ωB97X-D3(BJ) gives the transition state of the gas-phase silylation IrCl(CO)3 + Si2Cl6 → Ir(SiCl3)(CO)3 + SiCl4 (singlet path, step 2 of 2) an Ir-Cl internuclear distance for the bond broken in going from reactants to products of 2.52 angstrom, a Mayer bond order (MBO) of the Ir–Cl bond cleaved during the reaction of 0.29, a length of the Si-Si bond cleaved in the reaction of 4.07 angstrom, a Mayer index for the Si–Si bond that undergoes scission of 0.00, an Ir–Si separation for the bond created by the reaction of 2.32 angstrom and an Ir-Si Mayer bond order (bond formed by the reaction) of 0.84.